cubic CdZnSc4O8 in F-43m, shear strain of +3% between the [110] and [001] directions; PBEsol; me* 0.38 m_e
Mg2GeZnO4 in Amm2; PBE; me* 0.81 m_e
monoclinic Mg2CdZn5O8 in Cm; r2SCAN; me* 0.24 m_e
ScNbO4 in P-4m2; PBE (remark: doubtful); me* 0.60 m_e
monoclinic MoSSe in Cm, -2.4% (100) biaxial strain; GFN1-xTB (tight binding) (remark: doubtful); me* 0.89 m_e
tetragonal Li3SbO4 (lithium orthoantimonate) in I4/mmm; PBE+rVV10L; me* 0.59 m_e
monoclinic Hf2Ge3O10 in C2/m; PBEsol; me* 0.35 m_e
rhombohedral InSb3S6 in R3m, shear strain of +6.75% between the [11-20] and [1-100] directions; PBE+D3(BJ); me* 0.25 m_e
monoclinic caesium hydrogen sulphate, [100] axis strained uniaxially by -2.4%; PBEsol; me* 0.49 m_e
AlPb2NbO6 in Pmm2, on the lattice of ScPb2NbO6; PBEsol (remark: doubtful); me* 1.32 m_e
trigonal WSeS (tungsten sulfide selenide) in P-3m1, +2.4% strain along the [1-100] axis, no transverse cell relaxation; GFN1-xTB (tight binding); me* 0.55 m_e
trigonal ScInN2 in P3m1, at 5 GPa; TASK; me* 0.24 m_e
NaLaGe2O6 in I-42m; r2SCAN; me* 0.32 m_e
trigonal SnSi7C8 in P3m1, -1.2% (0001) biaxial strain; GFN1-xTB (tight binding); me* 0.78 m_e
ZrNI in R-3m, -0.5% biaxial strain in the (0001) plane; rev-vdW-DF2; me* 0.88 m_e
tetragonal Pb5STe4 in I4/mmm; SCAN; me* 0.21 m_e